Computed values

formula, case, functional, remark, result
"*(CH3)2NNH2 → *CH3N(CH2)NH2 + *H on NH*-precovered Rh(111), 7.9 NH* nm⁻²", slab area 1.01 × 10⁻¹⁴ cm² per cell, harmonic transition-state theory on rev-vdW-DF2, "this method missed its lab check on clean surfaces' barriers; the barrier may be too high, as the path starts above the reactants' lowest state; may be too fast, as any rise to the separated fragments isn't counted", "log₁₀ of the forward rate constant kf (s⁻¹) at 200 °C -0.3; log₁₀ of the forward rate constant kf (s⁻¹) at 300 °C 1.9; log₁₀ of the forward rate constant kf (s⁻¹) at 400 °C 3.5; log10 of the reactive sticking probability at 300 °C, assuming no blocking by the layer -9.3"
step with initial state cyclo[C(CH3)(NCH3)N(CH3)SiH]* and final state SiHC(CH3)(NCH3)2* on Ni (111), -, harmonic transition-state theory on rev-vdW-DF2, "this method missed its lab check on barriers; only an estimate, as no saddle converged; further bonds break past the saddle", log₁₀ of the forward rate constant kf (s⁻¹) at 200 °C -5.3; log₁₀ of the forward rate constant kf (s⁻¹) at 300 °C -2.2; log₁₀ of the forward rate constant kf (s⁻¹) at 400 °C 0.1; log10(k_rev/s⁻¹) at 300 °C 4.7
the reaction CF3* → CF2* + F* on Ir(100), -, harmonic transition-state theory on rev-vdW-DF2, this method missed its lab check on barriers, "log₁₀ of the forward rate constant kf (s⁻¹) at 200 °C 9.8; log₁₀ of the forward rate constant kf (s⁻¹) at 300 °C 10.3; log₁₀ of the forward rate constant kf (s⁻¹) at 400 °C 10.7; log10 of the site-normalized backward rate constant in s⁻¹ at unit coverages, 300 °C 7.0"
formation of HCO* and OH* from HCOOH* on molybdenum (110) precovered with C6H6 at an areal density of 1.7 × 10¹⁴ cm⁻², slab area 1.75 × 10⁻¹⁴ cm² per cell, harmonic transition-state theory on r2SCAN+rVV10//rev-vdW-DF2, the same calculation in rev-vdW-DF2 missed its lab check on clean surfaces' barriers, "log₁₀ of the forward rate constant kf (s⁻¹) at 200 °C 11.9; log₁₀ of the forward rate constant kf (s⁻¹) at 300 °C 12.2; log₁₀ of the forward rate constant kf (s⁻¹) at 400 °C 12.4; log10 of the site-normalized backward rate constant in s⁻¹ at unit coverages, 300 °C -2.3"
reaction Al(hfac)(CH3)* → Al(hfac)* + CH3* on Al/Cu-terminated η2-CuAl(001) (axes b < c < a), hfac: hexafluoroacetylacetonate, harmonic transition-state theory on r2SCAN+rVV10//rev-vdW-DF2, the same calculation in rev-vdW-DF2 missed its lab check on barriers, "log₁₀ of the forward rate constant kf (s⁻¹) at 200 °C -1.8; log₁₀ of the forward rate constant kf (s⁻¹) at 300 °C 0.7; log₁₀ of the forward rate constant kf (s⁻¹) at 400 °C 2.5; log10 of the site-normalized backward rate constant in s⁻¹ at unit coverages, 300 °C 7.7"
reaction Ni(tmeda)Cl2* → Ni(tmeda)Cl* + Cl* on Al/Ni-terminated NiAl(110) precovered with 6.1 Cl per nm², "1.64 nm² cell, tmeda: tetramethylethylenediamine", harmonic transition-state theory on optB88-vdW//rev-vdW-DF2, "the same calculation in rev-vdW-DF2 missed its lab check on clean surfaces' barriers; the barrier may be too high, as the path starts above the reactants' lowest state; the layer rearranges into a higher form than its reference, and a lower one may exist; the search may have missed a lower arrangement of the layer; no saddle was found on the path; may be too fast, as any rise to the separated fragments isn't counted", log₁₀ of the forward rate constant kf (s⁻¹) at 200 °C 6.6; log₁₀ of the forward rate constant kf (s⁻¹) at 300 °C 7.9; log₁₀ of the forward rate constant kf (s⁻¹) at 400 °C 8.8
"SiHCl3* scission to SiCl3* + H* on Si-terminated RhSi (011) (MnP structure type, axis convention b < a < c) precovered by 7.6 Cl nm⁻²", slab area 1.58 × 10⁻¹⁴ cm² per cell, harmonic transition-state theory on r2SCAN+rVV10//rev-vdW-DF2, "the same calculation in rev-vdW-DF2 missed its lab check on clean surfaces' barriers; the layer rearranges into a higher form than its reference, and a lower one may exist; may be too fast, as any rise to the separated fragments isn't counted", "log₁₀ of the forward rate constant kf (s⁻¹) at 200 °C 1.3; log₁₀ of the forward rate constant kf (s⁻¹) at 300 °C 3.0; log₁₀ of the forward rate constant kf (s⁻¹) at 400 °C 4.2; log10 of the reactive sticking probability at 300 °C, assuming no blocking by the layer -10.3"
elementary step N2_ads → 2 N_ads at the Si-terminated Mo5Si3(110) surface, -, harmonic transition-state theory on rev-vdW-DF2, this method missed its lab check on barriers, "log₁₀ of the forward rate constant kf (s⁻¹) at 200 °C -0.6; log₁₀ of the forward rate constant kf (s⁻¹) at 300 °C 1.6; log₁₀ of the forward rate constant kf (s⁻¹) at 400 °C 3.2; log10 of the site-normalized backward rate constant in s⁻¹ at unit coverages, 300 °C -10.2; log10 of the reaction probability per incident gas molecule at 300 °C -10.0"
cleavage of CH3CH* into CH3C* + H* on a D0₂₃ ZrAl3(110) slab terminated by Al, -, harmonic transition-state theory on optB88-vdW//rev-vdW-DF2, the same calculation in rev-vdW-DF2 missed its lab check on barriers, "log₁₀ of the forward rate constant kf (s⁻¹) at 200 °C 1.9; log₁₀ of the forward rate constant kf (s⁻¹) at 300 °C 3.9; log₁₀ of the forward rate constant kf (s⁻¹) at 400 °C 5.3; log10 of the site-normalized backward rate constant in s⁻¹ at unit coverages, 300 °C 7.5"
the reaction NH3* + Cl* → NH2* + HCl* on Al/Cu-terminated θ-CuAl2(101), -, harmonic transition-state theory on optB88-vdW//rev-vdW-DF2, the same calculation in rev-vdW-DF2 missed its lab check on barriers, "log10 of the forward rate constant in site⁻¹ s⁻¹ at 200 °C and unit coverages -0.3; log10 of the forward rate constant in site⁻¹ s⁻¹ at 300 °C and unit coverages 2.0; log10 of the forward rate constant in site⁻¹ s⁻¹ at 400 °C and unit coverages 3.7; log10 of the site-normalized backward rate constant in s⁻¹ at unit coverages, 300 °C 10.7"
reaction NiCp(NO)* → Ni(NO)* + (Cp)* on Ni/Si-terminated NiSi(111) precovered with 2.6 N(CH3)2 per nm², slab area 1.16 × 10⁻¹⁴ cm² per cell, harmonic transition-state theory on RPBE//rev-vdW-DF2, "the layer rearranges into a higher form than its reference, and a lower one may exist; an adsorbed state may be short-lived; the path may rise further; only an estimate, as no saddle converged; may be too fast, as any rise to the separated fragments isn't counted; the reactant is unbound in this method, so this means little", log₁₀ of the forward rate constant kf (s⁻¹) at 200 °C -4.7; log₁₀ of the forward rate constant kf (s⁻¹) at 300 °C -1.7; log₁₀ of the forward rate constant kf (s⁻¹) at 400 °C 0.4
the reaction Ru(Cp)* + H* → Ru* + CpH* on Al-terminated RuAl(100), -, harmonic transition-state theory on RPBE//rev-vdW-DF2, "the saddle is only one stage's, and another may be higher; DFT didn't follow the whole path; the saddle is mainly another motion than the bond's breaking", "log10 of the forward rate constant in site⁻¹ s⁻¹ at 200 °C and unit coverages -17.1; log10 of the forward rate constant in site⁻¹ s⁻¹ at 300 °C and unit coverages -12.1; log10 of the forward rate constant in site⁻¹ s⁻¹ at 400 °C and unit coverages -8.7; log10 of the site-normalized backward rate constant in s⁻¹ at unit coverages, 300 °C 2.7"
the reaction Al(acac)Cl* → AlCl* + acac* on Al-terminated Ni2Al3(10-11), acac: acetylacetonate, harmonic transition-state theory on RPBE//rev-vdW-DF2, no saddle was found on the path, "log₁₀ of the forward rate constant kf (s⁻¹) at 200 °C 4.1; log₁₀ of the forward rate constant kf (s⁻¹) at 300 °C 6.0; log₁₀ of the forward rate constant kf (s⁻¹) at 400 °C 7.3; log10 of the site-normalized backward rate constant in s⁻¹ at unit coverages, 300 °C 5.5"
the reaction Si2Cl6* → SiCl2SiCl3* + Cl* on Si-terminated tetragonal MoSi2(112) precovered with 2.4 (CH3)3CN per nm², 1.65 nm² cell, harmonic transition-state theory on r2SCAN+rVV10//rev-vdW-DF2, "the same calculation in rev-vdW-DF2 missed its lab check on clean surfaces' barriers; the barrier may be too low, as DFT didn't follow the whole path; may be too fast, as any rise to the separated fragments isn't counted", "log₁₀ of the forward rate constant kf (s⁻¹) at 200 °C 4.3; log₁₀ of the forward rate constant kf (s⁻¹) at 300 °C 5.8; log₁₀ of the forward rate constant kf (s⁻¹) at 400 °C 6.9; log10 of the reactive sticking probability at 300 °C, assuming no blocking by the layer -6.9"
CH2CN(a) → CHCN(a) + H(a) on CoSi2(110)-Co/Si, -, harmonic transition-state theory on RPBE//rev-vdW-DF2, -, "log₁₀ of the forward rate constant kf (s⁻¹) at 200 °C 6.0; log₁₀ of the forward rate constant kf (s⁻¹) at 300 °C 7.3; log₁₀ of the forward rate constant kf (s⁻¹) at 400 °C 8.2; log10 of the site-normalized backward rate constant in s⁻¹ at unit coverages, 300 °C 8.0"
reaction IrCl(CO)3* → IrCl(CO)2* + CO* on Si-terminated IrSi(011) (axes b < a < c) precovered with 7.6 Si per nm², slab area 1.57 × 10⁻¹⁴ cm² per cell, harmonic transition-state theory on optB88-vdW//rev-vdW-DF2, "the same calculation in rev-vdW-DF2 missed its lab check on clean surfaces' barriers; an adsorbed state may be short-lived; it may split as it lands; only an estimate, as no saddle converged; may be too fast, as any rise to the separated fragments isn't counted", log₁₀ of the forward rate constant kf (s⁻¹) at 200 °C 9.2; log₁₀ of the forward rate constant kf (s⁻¹) at 300 °C 10.3; log₁₀ of the forward rate constant kf (s⁻¹) at 400 °C 11.1
the reaction Al(CH3)3I* → Al(CH3)3* + I* on Al-terminated Al3Ta(110) precovered with 8.6 C per nm², 1.4 nm² cell, harmonic transition-state theory on RPBE//rev-vdW-DF2, the surface itself rearranges; the layer rearranges into a lower form than its reference; an adsorbate has partly split; the layer has a lower arrangement that the search missed; counts from the reactant's rearranged layer; may include a further rebuilding of the surface; the saddle is mainly another motion than the bond's breaking, log₁₀ of the forward rate constant kf (s⁻¹) at 200 °C 11.1; log₁₀ of the forward rate constant kf (s⁻¹) at 300 °C 11.4; log₁₀ of the forward rate constant kf (s⁻¹) at 400 °C 11.6
CH2CH(a) → CH2C(a) + H(a) on HfN(100)-Hf/N, -, harmonic transition-state theory on optB88-vdW//rev-vdW-DF2, the same calculation in rev-vdW-DF2 missed its lab check on barriers, "log₁₀ of the forward rate constant kf (s⁻¹) at 200 °C -0.2; log₁₀ of the forward rate constant kf (s⁻¹) at 300 °C 2.0; log₁₀ of the forward rate constant kf (s⁻¹) at 400 °C 3.5; log10 of the site-normalized backward rate constant in s⁻¹ at unit coverages, 300 °C 5.6"
the reaction CH3CH2I* → CH3CHI* + H* on Ru(0001) precovered with 2.5 acac per nm², "1.59 nm² cell, acac: acetylacetonate", harmonic transition-state theory on RPBE//rev-vdW-DF2, "the barrier may be too high, as the path starts above the reactants' lowest state; the reactant is unbound in this method, so this means little", log₁₀ of the forward rate constant kf (s⁻¹) at 200 °C 5.3; log₁₀ of the forward rate constant kf (s⁻¹) at 300 °C 6.5; log₁₀ of the forward rate constant kf (s⁻¹) at 400 °C 7.4
reaction H2* + Cl* → HCl* + H* on Al-terminated Al3Ti(110) precovered with 11.4 Cl per nm², slab area 1.4 × 10⁻¹⁴ cm² per cell, harmonic transition-state theory on r2SCAN+rVV10//rev-vdW-DF2, "the same calculation in rev-vdW-DF2 missed its lab check on clean surfaces' barriers; the surface itself rearranges; an adsorbed state may be short-lived; the layer rearranges into a lower form than its reference; the layer has a lower arrangement that the search missed; the barrier may be far too high, as the path may not begin at the reactant's lowest pose; the layer rearranges into a higher form than its reference, and a lower one may exist; may include a further rebuilding of the surface; a lower path, on which other bonds change too, may exist; a lower path may have been missed", log10 of the forward rate constant in site⁻¹ s⁻¹ at 200 °C and unit coverages -16.6; log10 of the forward rate constant in site⁻¹ s⁻¹ at 300 °C and unit coverages -12.1; log10 of the forward rate constant in site⁻¹ s⁻¹ at 400 °C and unit coverages -9.0
bond scission of adsorbed CH3CHI that gives CH2CHI* and H* on platinum (111), -, harmonic transition-state theory on optB88-vdW//rev-vdW-DF2, the same calculation in rev-vdW-DF2 missed its lab check on barriers, "log₁₀ of the forward rate constant kf (s⁻¹) at 200 °C 3.0; log₁₀ of the forward rate constant kf (s⁻¹) at 300 °C 4.7; log₁₀ of the forward rate constant kf (s⁻¹) at 400 °C 5.9; log10 of the site-normalized backward rate constant in s⁻¹ at unit coverages, 300 °C 4.9"
the reaction Mo((CH3)3CN)2(N(CH3)2)2* → Mo(CH3C(CH2)(CH3)N)((CH3)3CN)(N(CH3)2)2* + H* on Si-terminated Mo3Si(110), -, harmonic transition-state theory on r2SCAN+rVV10//rev-vdW-DF2, the same calculation in rev-vdW-DF2 missed its lab check on barriers, log₁₀ of the forward rate constant kf (s⁻¹) at 200 °C -4.7; log₁₀ of the forward rate constant kf (s⁻¹) at 300 °C -1.6; log₁₀ of the forward rate constant kf (s⁻¹) at 400 °C 0.6
"step SiH2I2* → SiH2I* + I* on Cl-precovered CsCl-type RuSi(110) (Ru/Si termination, 7.2 Cl nm⁻²)", slab area 0.97 × 10⁻¹⁴ cm² per cell, harmonic transition-state theory on r2SCAN+rVV10//rev-vdW-DF2, "the same calculation in rev-vdW-DF2 missed its lab check on clean surfaces' barriers; the layer rearranges into a higher form than its reference, and a lower one may exist; an adsorbed state may be short-lived; the surface itself rearranges; only an estimate, as no saddle converged", log₁₀ of the forward rate constant kf (s⁻¹) at 200 °C 7.6; log₁₀ of the forward rate constant kf (s⁻¹) at 300 °C 8.4; log₁₀ of the forward rate constant kf (s⁻¹) at 400 °C 8.9
reaction SiCl* → Cl* + Si* on Si-terminated NbSi2(10-12) precovered with 3.9 N per nm², slab area 1.53 × 10⁻¹⁴ cm² per cell, harmonic transition-state theory on rev-vdW-DF2, this method missed its lab check on clean surfaces' barriers; the surface itself rearranges; the layer has a lower arrangement that the search missed; the search may have missed a lower arrangement of the layer, log₁₀ of the forward rate constant kf (s⁻¹) at 200 °C 8.2; log₁₀ of the forward rate constant kf (s⁻¹) at 300 °C 8.9; log₁₀ of the forward rate constant kf (s⁻¹) at 400 °C 9.4